First-principles data

Compound & Symmetry & Method & ΔH$_{mix}$ relative to ZrNAt (Pmmn) and ZrNI (Pmmn) [meV atom⁻¹] \\
\hline
Zr$_{4}$N$_{4}$AtI$_{3}$ & Fmm2, No. 42 & HSE06+D3 & -0.144 \\